First-principles data

crystal & symmetry & theory & remark & result \\
\hline
AgAuF2 & R-3m & r2SCAN & - & number of electrons in occupied 4d states per Ag atom 9.9; normalized first moment of the occupied Ag 4d projected density of states about E_F -2.57 eV; number of electrons in occupied 5d states per Au atom 9.5; normalized first moment of the occupied Au 5d projected density of states about E_F -2.80 eV; number of electrons in occupied 2p states per F atom 5.6; normalized first moment of the occupied F 2p projected density of states about E_F -5.14 eV \\
monoclinic ordered Hf0.5Ti0.5RhSb & Pm & r2SCAN shifted to the HSE06 gap & - & computed absorption threshold measured from the band-gap energy 0.52 eV; photon energy hν at the 10 per micron onset of direct absorption 2.31 eV; direct optical absorption coefficient α at λ = 589 nm 3.1 per μm; theoretical maximum power conversion efficiency of a 0.5 μm thick solar cell from direct absorption 17.5 % \\
tetragonal Sc4RuPt3 & P4/mmm & r2SCAN & - & resistivity–mean free path product along the worst axis 12.0 ×10⁻¹⁶ Ω m² \\
Tb2Ru3Ge5 & Ibam & r2SCAN & - & ħω_p (intraband, unscreened) 1.56 eV; minimum unscreened plasma energy over polarizations 0.87 eV; first (lowest) plasmon energy 18.42 eV; absorptance averaged over the solar spectrum in the opaque limit 52 %; T_vis of a 10 nm film 26 %; width of the hyperbolic frequency range 0.00 eV \\
triclinic Lu2MgCrO6 & P-1 & r2SCAN+U shifted to the HSE06 gap & - & long-wavelength index of refraction 2.14; high-frequency dielectric constant 4.60; real refractive index (589 nm) 2.24; birefringence in the long-wavelength limit 0.191; birefringence at a wavelength of 589 nm 0.295; photon energy hν at the 1 per micron onset of direct absorption 2.71 eV \\
Hf2ZrRh & P4/mmm & r2SCAN & metallic, and in good metals electrons carry most of the heat & electronic heat conductivity λ_e at 300 K by the Wiedemann–Franz–Lorenz law 15 W/(m·K); K/μ 2.38; longitudinal wave velocity 4.18 km/s; transverse elastic wave velocity v_t 2.17 km/s; Debye sound velocity v_D 2.42 km/s; Debye characteristic temperature 267 K; minimum lattice thermal conductivity 0.65 W/(m·K) \\
triclinic C10H8N4O2 & P-1 & r2SCAN+rVV10 & - & G 5.8 GPa; tensile modulus 15.0 GPa; Poisson's ratio σ 0.30; crystal density 1.53 g/cm³; inverse volume compressibility 11.2 GPa; universal anisotropy index (5G_V/G_R + K_V/K_R − 6) 3.3 \\
tetragonal Ba2MgZn4Ge3 & P-4m2 & r2SCAN & - & g(E_F) 0.28 per eV per atom \\